Simulation summary

At the LAK on r²SCAN geometries level, an O atom (bonded to 2 Ga and 1 Zn; 2.71 Å from the defect) at an O vacancy holding one H (charge +1; as H on metal; the missing O was bonded to 2 In and 1 Zn; nearest metals In at 2.0 Å, In at 2.1 Å, Zn at 2.2 Å, Zn at 3.1 Å and Ga at 3.2 Å) in low-density non-crystalline InGaZnO4 (mass density 5.24 g/cm³) (remark: such values missed their lab check; a learned potential made the glass) shows a nuclear quadrupole coupling constant C_Q of ¹⁷O of 3.72 MHz.